{"formula": "tetragonal Hf4CuAu3Ge8", "sg": "I-42m, No. 121", "xc": "PET-OMat-S (machine-learned potential)", "formation energy [eV atom⁻¹]": -0.35}